Simulation summary

HSE06 ΔSCF run on amorphous In3GaZn2O8 capped with amorphous HfO2, Ga atom (bonded to 4 O at 1.85 to 1.89 Å and 1 F at 2.17 Å; bonded to the added F; 3.6 Å into the amorphous In3GaZn2O8 from the interface) at an O vacancy with added F (charge +1; 2.8 Å into the amorphous In3GaZn2O8 from the interface) in a stack (remark: atoms' shifts narrowly missed their lab check; one small model of the interface) finished: Ga 2p binding energy shift with respect to the same atom without the defect = 0.57 eV
r²SCAN+rVV10 run on perovskite BaTiO3 with 1 Ba vacancy and 1 O vacancy in 8 formula units, lowest arrangement found, stress-free, space group Cm, pseudocubic axes a ≤ b ≤ c (remark: this method missed its lab check; the cell is polar, so this may be a frozen ferroelectric's response) finished: a-axis soft-mode contribution normalized to the a-axis ionic dielectric constant = 0.16, fraction of the b-axis ionic permittivity due to the soft mode = 0.16
r²SCAN+rVV10 run on bare InP(110), band of the antisymmetric Mo-O stretch of O bonded to In and Mo (one mode per cell) at the reacting site after the step MoO2Cl2 → MoO2Cl* + Cl*, 1.5 nm² cell (remark: the product may have lower forms) finished: average bond length for the stretching mode = 1.722 Å, longitudinal interatomic force constant (Cartesian IFC) of the bond = 39.3 eV/Å²
r2SCAN run on amorphous gallium-zinc oxide (1:1 Ga:Zn), Zn atom (neighbours O at 1.84, 1.90 and 1.97 Å; nearest metal Ga at 3.05 Å), sample 3, generated by quenching, no defect introduced (remark: not checked against measurements; a learned potential made the glass) finished: initial-state contribution to the Zn 1s binding energy shift from the average over Zn atoms in the defect-free film = 0.62 eV
HSE06 run on As-site vacancy near the interface of Al2O3 atop As-terminated In0.5Ga0.5As(001), 1.1 Å into the In0.5Ga0.5As from interface 1, the upper As-terminated (001) face of In0.5Ga0.5As against Al2O3, at a site bonded to 1 Al + 1 Ga + 1 In, Fermi level at the VBM of In0.5Ga0.5As, against grey As (remark: one site in one model; not converged with the cell's size; not checked against measurements) finished: E_form(q = +3) = 0.29 eV, E_form(q = +2) = 0.83 eV, E_form(q = +1) = 0.63 eV
HISS run on wurtzite ZnO (P6_3mc), Ru_Zn, total magnetic moment 1 μB for q = +3 and 0 μB for q = +2 (remark: such values missed their lab check) finished: reorganisation energy λ for q = +3, starting at the q = +2 equilibrium geometry = 0.87 eV, dimensionless Huang–Rhys coupling constant S for the defect relaxing in charge state +3 from its charge +2 geometry = 24, effective phonon energy ħΩ in charge state +3, along the +3/+2 configuration coordinate = 32 meV, reorganisation energy λ for q = +2, starting at the q = +3 equilibrium geometry = 0.97 eV, dimensionless Huang–Rhys coupling constant S for the defect relaxing in charge state +2 from its charge +3 geometry = 25, effective phonon energy ħΩ in charge state +2, along the +3/+2 configuration coordinate = 34 meV
B3LYP-D4/C-PCM with no outer waters run on [Cu(C10H8N2)(H2O)4]2+ in water, octahedral, doublet, ligand bound by 2 ring N; ligand, in any protonation state: 2,2′-bipyridine finished: distance from the most positive H to its bonded O atom = 0.972 Å, ZPE correction = 676.1 kJ/mol, copper coordination number (CN) = 6
RPBE//r²SCAN+rVV10 run on F-covered (15.3 per nm²) rearranged C54-TiSi2(001), starting from the bare surface, removal of one surface atom as SiF4(g), simulation cell with a 1.57 nm² cross-section parallel to the surface (remark: not checked against measurements; a rebuilt layer, which a real surface needn't reach; an upper bound) finished: minimum removal energy over the sites sampled, any ligands coming from the surface = -0.70 eV
r²SCAN-D4//ωB97X-D3(BJ) run on gaseous Co(Me-amd)(C2H5), Me-amd: N,N'-dimethylacetamidinate (remark: a ground state's spin is unsure) finished: ΔE(doublet − quartet) = -6.4 kJ/mol
r²SCAN+rVV10 run on α-cristobalite SiO2(101) with 4.9 single silanols per nm², reaction Al-O-H* + SiH(NMe2)3 → Al-O-SiH(NMe2)2* + HNMe2 (next cycle's ligand exchange; following O-H* + AlMe3 → O-AlMe2* + CH4 and then O-AlMe2* + H2O → O-AlMe(OH)* + CH4 and then O-AlMe(OH)* + H2O → O-Al(OH)2* + CH4; the grafted Al is bonded to one O and one OH of the surface), 1.63 nm² cell (remark: the starting surface has a lower form) finished: length of the newly formed Si–O bond in the product = 1.64 Å, length of the newly formed H–O bond in the product = 0.98 Å
r2SCAN run on w-AlN, Au_Al, total magnetic moment 1 μB for q = -1 and 0 μB for q = -2 finished: configuration-coordinate difference ΔQ between the q = -1 and q = -2 equilibrium geometries = 3.30 amu^½ Å, largest shift in atomic position between the relaxed -1 and -2 charge states = 0.25 Å
r2SCAN run on underdense amorphous InGaZnO4 of density 5.24 g/cm³, O atom (bonded to 1 In and 2 Ga; 3.73 Å from the defect) at an O vacancy with one H 3.7 Å away (charge -1; as H on metal; the missing O was bonded to 1 In and 2 Zn; the metals nearest to the vacant site are In at 1.7 Å, Zn at 1.8 Å, Zn at 1.9 Å, Zn at 2.5 Å and Zn at 3.2 Å) (remark: not checked against measurements; a learned potential made the glass; metals trap two of the electrons, and in HSE06 such forms are almost never as stable as charge +1; without the cell's charged background, about 0.2 eV higher per unit of positive charge; with the core hole its sign may differ) finished: initial-state contribution to the O 1s binding energy shift from the average over O atoms in the defect-free film = -0.09 eV, O 1s binding energy shift without final-state effects, relative to the same atom in the absence of the defect = 0.00 eV
HSE06 run on zircon-type HfSiO4, (Y_Hf–Y_Hf) defect complex, charge 0, spin 1, about C2h symmetry, nucleus: Hf with 8 O at 2.10 to 2.30 Å, 4.14 Å from the atom with the most spin, mean of 2 alike (remark: the isotropic part lacks core polarization) finished: smallest-magnitude principal value of the ¹⁷⁷Hf hyperfine tensor = -1.01 MHz, principal component of A(¹⁷⁷Hf) with the second-largest magnitude = -1.31 MHz, principal component of A(¹⁷⁷Hf) with the largest absolute value = -1.40 MHz
r²SCAN+rVV10 run on β-Si3N4(0001) with 6.0 NH2 and 6.0 NH per nm², band of the twist of NH2 bonded to Hf and Si (mixed with the wag of NH2 bonded to Hf and Si; the higher in wavenumber of 2 such; one mode per cell) at the reacting site before the step N-H* + N-Hf(NH2)3* → (N)2Hf(NH2)2* + NH3 (earlier: HfCl4 binds at N-H and loses Cl as HCl, then NH3 replaces the grafted group's Cl with NH2, releasing HCl (three times)), 1.5 nm² cell (remark: not checked against measurements) finished: IR intensity per cell with the field normal to the surface = 15 km/mol
HSE06 ΔSCF on r²SCAN geometries run on m-HfO2, (H_i–Ba_Hf) defect complex, charge -3, on the O site with 3 Hf at 2.04 to 2.14 Å, atom: O with 2 Hf at 1.96 to 2.05 Å, 2 O at 2.37 to 2.51 Å and 1 Ba at 2.45 Å, part of the defect (remark: such values missed their lab check) finished: O 1s BE shift referenced to the mean over O sites in the pristine host = -1.83 eV
HSE06 run on zinc blende GaAs, (O_As–N_As) defect complex, charge 0, spin 1/2, about Cs symmetry, nucleus: As with 4 Ga at 2.45 to 2.48 Å, 5.65 Å from the atom with the most spin (remark: this charge is never the stable one; the isotropic part lacks core polarization; in a test radical the isotropic part was over 25% off the all-electron value) finished: Fermi contact hyperfine constant of ⁷⁵As = 29.2 MHz, ⁷⁵As anisotropic hyperfine constant b (A∥ = a + 2b) = 5.45 MHz